Calculated properties

According to ωB97M(2)//PBE0-D3(BJ), the gas-phase reaction Al(NMe2)2(OH) → Al(NMe2)2 + OH (remark: not checked against measurements) has a bond dissociation enthalpy at 298 K of 539.1 kJ/mol.

According to CCSD(T)//PBE0-D3(BJ), the gas-phase reaction YCp3(PH3) → YCp3 + PH3 (remark: not checked against measurements) has a bond dissociation enthalpy at 298 K of 48.1 kJ/mol.